| compound | symmetry | system | functional | remark | result |
|---|---|---|---|---|---|
| Ca2SrO3(10-10) surface | P-3m1 | 6.0 Å film | TPSS | doubtful: it includes the strain energy of another functional's geometry | surface energy 1.79 J/m2 |
| HgCdZn2Te2Se2 | C2 | - | r²SCAN | - | hole mass (harmonic mean over directions) 0.181 m_e; energy of mixing from Zn2CdHgSe4 and Zn2CdHgTe4 in the I-42m structure 9.029 meV/atom |
| Sn4Ge2STe5 | P3m1 | substitutional antimony on the tellurium site (SbTe) (site 5 of 5), 1 in 20 | mBEEF | doubtful: the cells may differ in a second way, such as a distortion that only some of them made, so their differences needn't come from the stated change | calculated widest gap near the Fermi level 0.466 eV |
| PdCu4 | C2/m | - | MEAM (force field) | without LO-TO splitting | highest zone-center phonon frequency 210 cm-1 |
| Mo2BaF8 | Immm | - | GGA-PBEsol | not the ground state; doubtful | hole mass (harmonic mean over directions) 2.641 m_e |
| TiZr2Pb3O9 | Amm2 | - | r²SCAN | - | lattice constant a 12.08 Å; lattice constant b 5.838 Å; lattice constant c 6.005 Å |
| NbSr2O4(100) surface | I4/mmm | 4.0 Å film | GGA-PBEsol | - | work function 2.28 eV |
| La4CaTe5 | I4/m | - | LDA | - | density of states within about 0.4 eV of the Fermi level 0.517 states/eV per atom |
| Hf3Ge2 | P4/mbm | Mg substituting for Hf (4-fold site), 1 in 18 | r²SCAN | - | substitution energy 1.01 eV |
| AlPd5Ag | P1 | - | EAM (force field) | - | transverse speed of sound in a polycrystal 1.988 km/s; elastic Debye temperature 269.4 K |
| Sr8BiSb3O2 | Amm2 | - | r²SCAN | - | formation energy -1.80 eV/atom |
| Ca3HfZr2N6 | C2/m | Ge substituting for N (next to 3 Ca, 2 Hf and 1 Zr), 1 in 18 | r²SCAN | - | lattice constant a 14.90 Å; lattice constant b 3.344 Å; lattice constant c 6.845 Å; mean distance from the doped site to its 6 nearest neighbours 2.587 Å; change in volume per atom 3.920 % |
| Cr4W | I4/m | - | HSE | doubtful: it includes the strain energy of another functional's geometry | formation energy 0.88 eV/atom |
| PbSnPd6Mg4 | C2/m | - | GGA-PBEsol | - | formation energy -0.63 eV/atom |
| V2BeO6 | C2 | neutral oxygen vacancy (Vac_{O}) (site 1 of 3), 36-atom cell, from the pure elements | HSE | - | formation energy 2.40 eV |
| PtAuAg2 | C2/m | (010) surface, 5.6 Å film | EAM (force field) | - | surface energy 1.41 J/m2 |
| Cu2PtC6N8H6 | P-3m1 | neutral carbon antisite on the copper site (CCu), 69-atom cell | rVV10 | doubtful: the cell isn't fully relaxed | calculated widest gap near the Fermi level 1.363 eV; calculated gap between filled and empty levels 1.363 eV |
| In5AlPSb5 | P1 | neutral O interstitial, 36-atom cell, from the pure elements | SevenNet-l3i5 (machine-learned potential) | - | formation energy -1.84 eV |
| Pt3IrSc2 | R-3m | - | SOGGA | - | volume 16.7 Å³/atom |
| Zr4ScSe8 | R-3m | - | HSE | - | density of states within about 0.4 eV of the Fermi level 0.335 states/eV per atom |
| AsSe2 | C2/m | sheet, 2 layers | r²SCAN+D3(BJ) | - | cleavage energy 0.36 J/m2 |
| Cu7Ag3 | P4mm | - | MEAM (force field) | - | volume 13.3 Å³/atom |
| Hf4NO | P-1 | neutral hafnium vacancy (VHf) (next to 1 N and 2 O), 36-atom cell | HSE12 | - | density of states within about 0.4 eV of the Fermi level 0.315 states/eV per atom |
| SnAg6Au5 | Immm | - | r²SCAN+SOC | - | density of states within about 0.4 eV of the Fermi level 0.283 states/eV per atom |